{"compound": "O vacancy near an interface of the HfO2/SiO2/Si(110) stack", "system": "0.4 Å into the amorphous SiO2 from interface 3, the second interface of SiO2 with HfO2, total charge 0, reaction: Si-Si + H2 → Si-H + H-Si", "method": "RPBE", "remark": "one path at one site in one model; the reactants have a lower arrangement; not checked against measurements", "initial-state energy relative to the isolated neutral site and gas-phase H2 [eV]": 0.74}